r2SCAN+rVV10 predicts that a free-standing (001) film of 6 cation layers cut from monoclinic (P21/c) ZrO2 (2×1 cell, bare, doped with 1 Y for Zr and 1 interstitial H per 54 Å² cell, dopants in the second cation layer) (remark: not checked against measurements) has a solution energy, taking up bixbyite Y<sub>2</sub>O<sub>3</sub> and H<sub>2</sub>O and giving off monoclinic ZrO<sub>2</sub> of -0.804 eV per Y and a Δ(E<sub>vac</sub>,near − E<sub>vac</sub>,far) on doping (faces near to and far from the dopants) of -0.30 eV.
rev-vdW-DF2 gives gaseous Co(C10H16BN4)2 (C10H16BN4 has SMILES Cc1cc(C)n([BH2-]n2nc(C)cc2C)n1) (from the crystal with space group P21/c, Z = 4 per primitive cell) a net dipole moment of 3.10 D and a mean Co-N bond length of 1.960 Å.
r2SCAN on HSE06 geometries gives the complex formed by Mg substituting for Al and the O vacancy (MgAl–VO) in theta-Al<sub>2</sub>O<sub>3</sub> (space group C2/m) (charge 0, spin 1/2, on the O site with 3 Al at a mean 1.83 Å and the Al site with 6 O at a mean 1.93 Å, about C1 symmetry, nucleus: O with 3 Al at 1.74 to 1.89 Å, 1.74 Å from the atom with the most spin, the lower in isotropic coupling's size of 2 such) (remark: this charge is never the stable one) an e²qQ/h for ¹⁷O of 3.90 MHz and an atomic spin population (Voronoi partitioning) of 0.039 electrons.
a collision-limit estimate on PBE0-D3(BJ) predicts that the gas-phase reaction ZnMePh → ZnMe + Ph (remark: not checked against measurements) has a log10 k<sub>∞</sub> (s⁻¹), upper bound, 200 °C of -18.3, a log10 k<sub>∞</sub> (s⁻¹), upper bound, 300 °C of -11.9 and a log10 k<sub>∞</sub> (s⁻¹), upper bound, 400 °C of -7.4.
HSE06 on r2SCAN geometries gives a Ga atom (bonded to 4 O; 3.12 Å from the defect) at interstitial H (charge -1; as H on metal; nearest metals In at 1.8 Å, In at 2.1 Å, In at 2.8 Å, Ga at 3.1 Å and In at 3.2 Å) in a-In–Ga–Zn–O with cation ratio In:Ga:Zn = 2:1:1 (remark: such values missed their lab check; a learned potential made the glass; usually not the lowest form at this charge) a C_Q(⁷¹Ga) of 16.3 MHz.
HSE06 hybrid DFT predicts that the complex formed by Ca substituting for Ga and the N vacancy (CaGa–VN) in wurtzite GaN (space group P6<sub>3</sub>mc) (lowest-energy configuration for each charge state) (remark: not checked against measurements) has a (+/0) thermodynamic transition level above the valence band edge of 0.88 eV, a pressure dependence of the (+1/0) level above E<sub>V</sub>, d(E<sub>T</sub> − E<sub>V</sub>)/dP of -28 meV/GPa and a shift per unit pressure of the (+1/0) trap depth measured from the conduction band edge, E<sub>C</sub> − E<sub>T</sub> of 66 meV/GPa.
detailed balance with unit sticking on optB88-vdW//rev-vdW-DF2 predicts that Zn(C<sub>2</sub>H<sub>5</sub>)(acac) on Pt(111) (acac: acetylacetonate) (remark: the same calculation in rev-vdW-DF2 missed its lab check on binding energies; a bond is so stretched that an adsorbate may be little more than its pieces; a pose with a barely broken bond is lower; some starts fell apart, so it may be short-lived) has a desorption rate constant at 200 °C, log10(k/s⁻¹) of -5.9, a desorption rate constant at 300 °C, log10(k/s⁻¹) of -1.4 and a desorption rate constant at 400 °C, log10(k/s⁻¹) of 1.8.
PBEsol on HSE06 geometries gives Hf on Si's site next to Sn on Si's site in α-quartz SiO2 (space group P3221) (charge +1, spin 1/2, about C1 symmetry, nucleus: Sn with 4 O at 1.90 to 2.01 Å, part of the defect, 2.01 Å from the atom with the most spin) (remark: the isotropic part lacks core polarization) an isotropic component of the tin-119 hyperfine tensor of 408 MHz and a ¹¹⁹Sn dipolar hyperfine coupling T (A∥ = a<sub>iso</sub> + 2T) of 9.53 MHz.
HSE06 hybrid DFT predicts that interstitial O in amorphous In-Ga oxide (In:Ga = 1:5) (at a site where it rests at charge 0 as a peroxide ion, with O bonded to Ga at 2.00 Å, Ga at 2.09 Å, and O bonded to Ga at 1.87 Å, Ga at 1.99 Å, Fermi level at the conduction band minimum, against ½O2) (remark: a learned potential made the glass; not checked against measurements, and a related check on crystals missed; a single hole may be bound too weakly; one site in one model) has an E<sub>f</sub> (q = -1) of 0.35 eV.
r2SCAN molecular dynamics gives the recoil ejection of MgF4 from the surface of MgO(100) slab, bare before O was replaced by 2 F at 11.4 per nm² (MgF<sub>4</sub> with its shared ligands kicked outward normal to the surface, its Mg bonded to 1 surface F atoms and its F atoms making 7 bonds to surface Mg, Mg 0.45 Å under the uppermost atom, 1.41 nm², 0 K, one run at 23.88 eV recoil) (remark: the fragment may still share charge with the slab where its flight was stopped) a potential energy gained by the system at time 70.64 fs of 15.00 eV and a potential energy gained by the system at time 83.99 fs of 14.85 eV.
rev-vdW-DF2 gives a 6-atom Pt cluster on β-Si<sub>3</sub>N<sub>4</sub>(10-10) with 4.5 NH<sub>2</sub> and 4.5 NH per nm² (putative global minimum, unreacted with the surface) (remark: the same calculation in r2SCAN+rVV10 missed its lab check; an atom lies within the surface; a lower flat form between the capping groups may have been missed; rests on an intact structure that is metastable against reacting with the surface; the flat form isn't level) a binding energy per atom relative to isolated adatoms (positive = bound) of 1.51 eV.
r2SCAN+rVV10 gives initially bare tetragonal SrTiO3(001), SrO-ended, after replacing 2.5 O per nm² by S (in-plane supercell area: 1.21 nm2) (remark: from a provisional projection) an initial mean ICOHP of intact Sr–O backbonds, surface Sr later bonded to 1 added S of -0.62 eV and a mean ICOHP per intact Sr–O back bond in the modified surface, surface Sr carrying 1 added S of -0.58 eV.
RPBE//r2SCAN+rVV10 predicts that the reaction CH3* + H* → CH4(g) (recombinative desorption) at two neighbouring rebonded atoms at a step's foot (Si-CH3 and Ge-H) on otherwise H-saturated Si(001)(2×1) containing rebonded SB steps (4.73 nm² simulation cell) (remark: not checked against measurements; a state with two lone dangling bonds may have a lower, spin-polarized form) has an overall reaction energy, products separated of 1.34 eV, a reaction energy to the adsorbed products, before desorption of 1.42 eV and a ΔE<sub>des</sub> of the gaseous product of -0.08 eV.
r2SCAN on r2SCAN+rVV10 geometries predicts that the reaction Si-H + HCl → Si-Cl + H2 of one molecule with one Si-H bond in Si-rich a-SiN:H with 13 at.% H (Si<sub>52</sub>N<sub>56</sub>H<sub>16</sub> model) (minimum over the sampled bonds of this type) (remark: the same calculation in r2SCAN+rVV10 missed its lab check on reaction energies; the glass is a bond-switching model) has a final-state energy relative to the free reactant molecule and pristine glass (by-product in the gas phase, negative if exoergic) of -1.09 eV.
harmonic transition-state theory on r2SCAN+rVV10//rev-vdW-DF2 gives loss of one H from AlH<sub>2</sub>(N(CH<sub>3</sub>)<sub>2</sub>)* to form AlH(N(CH<sub>3</sub>)<sub>2</sub>)* and H* on Al-terminated Ni<sub>2</sub>Al<sub>3</sub>(10-11) (remark: the same calculation in rev-vdW-DF2 missed its lab check on barriers) a 200 °C forward rate constant, log10(k/s⁻¹) of 7.7, a 300 °C forward rate constant, log10(k/s⁻¹) of 8.7, a 400 °C forward rate constant, log10(k/s⁻¹) of 9.4, a 300 °C reverse rate constant per site at unit coverages, log10(k/s⁻¹) of 8.5 and a log10 of the reactive uptake coefficient per gas-surface collision at T = 300 °C of 0.0.
r2SCAN meta-GGA predicts that Fe on Si's site in ZrSiO4 (space group I41/amd) has a net atomic charge of Fe from Bader analysis, defect charge state +2 of 1.92 e, a net atomic charge of Fe from Bader analysis, defect charge state +1 of 1.89 e, a net atomic charge of Fe from Bader analysis, defect charge state 0 of 1.84 e, a net atomic charge of Fe from Bader analysis, defect charge state -1 of 1.77 e and a net atomic charge of Fe from Bader analysis, defect charge state -2 of 1.42 e.